Calculated properties

Q: What does r2SCAN+SOC give for Li2Sr6SbAsO12 (R-3)?
A: The hole effective mass (harmonic mean over directions) is 2.136 m_0.

Task: estimate the optB88-vdW result for Sr2ZnWO6 (P21/c) (+0.75% uniaxial strain along [010]) (remark: doubtful).
Answer: hole effective mass (harmonic mean over directions) 0.909 m_0

Task: estimate the GGA-PBEsol result for MgLaLuSe4 (I4mm).
Answer: hole effective mass (harmonic mean over directions) 0.583 m_0

Task: estimate the r²SCAN result for K2BiNbO6 (Fm-3m) (remark: doubtful).
Answer: hole effective mass (harmonic mean over directions) 1.466 m_0

Task: estimate the DFT-LDA result for ZnBiAlS4 (I-4).
Answer: hole effective mass (harmonic mean over directions) 0.824 m_0

Task: estimate the GGA-PBE result for antiferrodistortive STO ((001) plane strained biaxially by -1%) (remark: doubtful).
Answer: hole effective mass (harmonic mean over directions) 1.658 m_0

Task: estimate the r²SCAN result for Cd5PbS6 (Cm) (remark: doubtful).
Answer: hole effective mass (harmonic mean over directions) 1.502 m_0

Q: What does GGA-PBEsol give for ordered Hf0.5Ti0.5GeO4 (Pm) (+2.4% strain along [010], no Poisson relaxation) (remark: doubtful)?
A: The hole effective mass (harmonic mean over directions) is 3.323 m_0.

Task: estimate the GGA-PBEsol result for a free-standing 2D crystal of strontia.
Answer: hole effective mass (harmonic mean over directions) 0.585 m_0

Task: estimate the DFT-LDA result for Ga3SeS2 (C2/m) ((010) plane strained biaxially by -0.8%).
Answer: hole effective mass (harmonic mean over directions) 0.279 m_0

Q: What does revPBE+D3(BJ) give for ordered Cs0.5K0.5Cl (Cmcm) (constrained to the CsAgCl2 lattice)?
A: The hole effective mass (harmonic mean over directions) is 2.314 m_0.

Task: estimate the GGA-PBEsol result for chalcopyrite CuBS2 ((001) plane strained biaxially by -2.4%).
Answer: hole effective mass (harmonic mean over directions) 0.591 m_0, ΔE vs. the undeformed cell 10.03 meV/atom and ⟨σ_∥⟩ (tension positive) -4.934 GPa

Task: estimate the GLLB-SC result for zinc-blende InP (F-43m) (-0.75% uniaxial strain along [110]).
Answer: hole effective mass (harmonic mean over directions) 0.175 m_0
Measurements on unstrained InP (F-43m) find a hole mass of 0.4 m_e (averaged).

Q: What does r²SCAN give for ordered AlP0.25As0.75 (Pmm2) (remark: doubtful)?
A: The hole effective mass (harmonic mean over directions) is 0.322 m_0.

Q: What does GGA-PBE give for antifluorite magnesium germanide (Fm-3m) (P = 2 GPa)?
A: The hole effective mass (harmonic mean over directions) is 0.122 m_0.
Experiment gives Mg2Ge (Fm-3m) at ambient pressure a hole mass of 0.31 m_e.

Q: What does GGA-PBEsol give for ScHf2TaO8 (I-4) (+3% biaxial strain in the (001) plane, other dimensions held) (remark: doubtful)?
A: The hole effective mass (harmonic mean over directions) is 1.766 m_0.